Simulation summary

Calculations on monoclinic CdCu₂S₂SiTe₂ (space group C2) with HSE06 yield a calculated band gap of 1.66 eV.
With diffusion Monte Carlo on cohesion (with LDA's fixed nodes, against r2SCAN+rVV10), we obtain for rhombohedral Ba₉O₂₄Si₆Y₂ (space group R3̄) a correction by diffusion Monte Carlo to the cohesive energy of -0.13 eV per atom.